[r²SCAN+D3(BJ)] ScInS3 (Cc), phosphorus incorporated on the sulfur sublattice (next to 2 In and 1 Sc), site fraction 1/18: substitution energy E_sub = 2.64 eV